First-principles data

[LC-ωPBE-D3(BJ)/SMD//B3LYP-D4] aqueous cleavage of the Si-O bond of Si(OH)2F-OSiH3 (a cluster model of SiO2) by water (helped by acetic acid), associative pathway, 3 additional explicit waters, etchant concentration 1 mol/L (remark: this method missed its lab check): TS4 Gibbs energy ΔG referenced to the separate reactants at 25 °C (Si–O bond rupture) = 56.5 kJ/mol, free energy of the product complex with respect to the isolated reactants at 25 °C = 23.9 kJ/mol
[PBE0-D3(BJ)/SMD//B3LYP-D4] acid attack by aqueous H₃O⁺ on the silicon nitride model cluster Si(NH₂)(OH)₂-NHSiH₃ with hydrolysis of its Si–N bond, associative pathway, 3 additional explicit waters, etchant concentration 1 mol/L (remark: this method missed its lab check): TS4 Gibbs energy ΔG referenced to the separate reactants at 25 °C (Si–N bond rupture) = -25.9 kJ/mol, free energy of the product complex with respect to the isolated reactants at 25 °C = -53.3 kJ/mol
[ωB97M-V/SMD//B3LYP-D4] Ta–O scission by 2 HF(aq) in the TaO(OH)₂-OTaO(OH)₂ cluster representing Ta₂O₅, extra explicit H2O: 3, etchant: 1 mol/L, preassociated, pathway: metal binds incoming ligand first (remark: this method missed its lab check; includes the metal's uptake of water; the metal may hold too few waters; forms with a further bridge, which can be much lower, were left out): Gibbs free energy of the fourth transition state (2 H transfers) relative to the separated reactants at 25 °C = -104.6 kJ/mol, Gibbs energy of the fourth intermediate relative to the separated reactants (with the bond whole and a new group other than water on the metal, 25 °C) = -155.0 kJ/mol, free energy of TS5 (2 H transfers) relative to isolated reactants at 25 °C = -102.7 kJ/mol, Gibbs energy of the fifth intermediate relative to the separated reactants (with the bond whole and a new group other than water on the metal, 25 °C) = -113.2 kJ/mol, free energy of the product complex with respect to the isolated reactants at 25 °C = -144.0 kJ/mol
[ωB97M-V/SMD//B3LYP-D4] Si-N bond-breaking reaction in wet etching of silicon nitride by aqueous F⁻ (cluster model Si(NH₂)₂F-NHSiH₃), associative pathway, 4 additional explicit waters, etchant concentration 1 mol/L (remark: this method missed its lab check; in ωB97M-V/SMD it lies below a neighboring minimum, so is no barrier from that side): Gibbs free energy of the fourth transition state (H transfer) relative to the separated reactants at 25 °C = 39.3 kJ/mol
[ωB97M-V/C-PCM//B3LYP-D4] aqueous cleavage of the Si-N bond of Si(NH2)2F-NHSiH3 (a cluster model of silicon nitride) by water (helped by acetic acid), associative pathway, 3 additional explicit waters, etchant concentration 1 mol/L (remark: this method missed its lab check): TS4 Gibbs energy ΔG referenced to the separate reactants at 25 °C (Si–N bond rupture) = 5.9 kJ/mol, free energy of the product complex with respect to the isolated reactants at 25 °C = -70.3 kJ/mol
[PBE0-D3(BJ)/SMD//B3LYP-D4] cleavage of the Si–N bond of the silicon nitride cluster model Si(NH₂)₂F-N(SiH₃)₂ by H₃PO₄ in aqueous solution, associative pathway, 3 additional explicit waters, etchant concentration 1 mol/L (remark: this method missed its lab check; in ωB97M-V/SMD it lies below a neighboring minimum, so is no barrier from that side): Gibbs free energy of the fourth transition state (H transfer) relative to the separated reactants at 25 °C = -72.1 kJ/mol
[r2SCAN-D4/SMD//B3LYP-D4] the aqueous cleavage of the Si-Sn bond of SiF3-SnH3 (a cluster model of SiGeSn) by HF, 3 further explicit waters, etchant at 1 mol/L, associative path (remark: this method missed its lab check; in ωB97M-V/SMD it lies below a neighboring minimum, so is no barrier from that side): Gibbs free energy of the fourth transition state (H transfer) relative to the separated reactants at 25 °C = 16.6 kJ/mol
[PBE0-D3(BJ)/SMD//B3LYP-D4] aqueous cleavage of the B-N bond of B(OH)2-NHBH2 (a cluster model of boron nitride) by HF with H3O⁺, associative mechanism, 3 additional explicit waters, preformed etchant complex at 1 mol/L (remark: this method missed its lab check): ΔG(separated reactants → TS4) at 25 °C (H transfer with B–N bond breaking) = 39.2 kJ/mol, free energy of the product complex with respect to the isolated reactants at 25 °C = -3.3 kJ/mol
[LC-ωPBE-D3(BJ)/SMD//B3LYP-D4] NH₄⁺-assisted Si–Ge cleavage by aqueous HF₂⁻ in the SiH₂(GeH₃)-GeH₃ model of SiGe, associative mechanism, 3 additional explicit waters, preformed etchant complex at 1 mol/L (remark: this method missed its lab check; in ωB97M-V/SMD it lies below a neighboring minimum, so is no barrier from that side): Gibbs free energy of the fourth transition state (H transfer) relative to the separated reactants at 25 °C = 92.4 kJ/mol
[DLPNO-CCSD(T)/CBS//B3LYP-D4 plus ωB97M-V/SMD solvation] water attack on cluster-modeled SiGeSn (SiF₃-SnH₃) with Si-Sn bond rupture in aqueous solution, microsolvated by 3 additional waters, in pure water, associative channel (remark: this method missed its lab check): Gibbs free energy of the fourth transition state (H transfer) relative to the separated reactants at 25 °C = 41.1 kJ/mol, free energy of the product complex with respect to the isolated reactants at 25 °C = -55.8 kJ/mol
[LC-ωPBE-D3(BJ)/SMD//B3LYP-D4] the aqueous cleavage of the Ge-N bond of Ge(OH)3-NHGeH3 (a cluster model of germanium oxynitride) by F⁻, 3 further explicit waters, etchant at 1 mol/L, associative path (remark: this method missed its lab check): TS4 Gibbs energy ΔG referenced to the separate reactants at 25 °C (Ge–N bond rupture) = 53.8 kJ/mol, free energy of the product complex with respect to the isolated reactants at 25 °C = 17.5 kJ/mol
[PBE0-D3(BJ)/SMD//B3LYP-D4] Si-Si bond hydrolysis (Si cluster model: Si(SiH₃)F₂-SiH₃, assisting base: ethylenediamine, solvent: water), associative pathway, 3 additional explicit waters, etchant concentration 1 mol/L (remark: this method missed its lab check): Gibbs free energy of the fourth transition state (H transfer) relative to the separated reactants at 25 °C = -11.0 kJ/mol, free energy of the product complex with respect to the isolated reactants at 25 °C = -121.3 kJ/mol
[PBE0-D3(BJ)/SMD//B3LYP-D4] the aqueous cleavage of the Si-N bond of SiF3-N(SiH3)2 (a cluster model of silicon nitride) by HF2⁻, 3 further explicit waters, etchant at 1 mol/L, associative path (remark: this method missed its lab check): TS4 Gibbs energy ΔG referenced to the separate reactants at 25 °C (Si–N bond rupture) = -39.3 kJ/mol, free energy of the product complex with respect to the isolated reactants at 25 °C = -61.1 kJ/mol
[r2SCAN-D4/SMD//B3LYP-D4] reaction of SiH₂(NH₂)-NHSiH₃ (H-rich nitride or polysilazane model cluster) with liquid water to break the Si–N bond, microsolvated by 3 additional waters, in pure water, associative channel (remark: this method missed its lab check; no saddle was found, so a constrained structure stands in for it): TS4 Gibbs energy ΔG referenced to the separate reactants at 25 °C (Si–N bond rupture) = 0.4 kJ/mol
[ωB97M-V/SMD//B3LYP-D4] aqueous cleavage of the B-O bond of B(OH)2-OSi(OH)3 (a cluster model of borosilicate glass) by HF with acetic acid, associative mechanism, 3 additional explicit waters, preformed etchant complex at 1 mol/L (remark: this method missed its lab check): TS4 Gibbs energy ΔG referenced to the separate reactants at 25 °C (B–O bond rupture) = 33.3 kJ/mol, free energy of the product complex with respect to the isolated reactants at 25 °C = 15.1 kJ/mol
[r2SCAN-D4/SMD//B3LYP-D4] the aqueous cleavage of the Si-O bond of SiF3-OAs(OH)2 (a cluster model of arsenic-doped oxide) by water (helped by H3PO4), 3 further explicit waters, etchant at 1 mol/L, associative path (remark: this method missed its lab check; in ωB97M-V/SMD it lies below a neighboring minimum, so is no barrier from that side): TS4 Gibbs energy ΔG referenced to the separate reactants at 25 °C (Si–O bond rupture) = 23.2 kJ/mol